trigonal Ga3InP2As2 (#156), at 1 GPa
functional: HSE06
remark: without LO-TO splitting
highest zone-center phonon frequency: 378 cm-1

hexagonal GaAuZr4N2 (#187)
functional: r²SCAN+SOC
formation energy: -1.25 eV/atom